Computed values

crystal, symmetry, method, closest V–O contact distance [Å], closest Mn–O contact distance [Å]
Mn2VO4 (manganese vanadium oxide), Cm, r2SCAN+U, 1.85, 1.96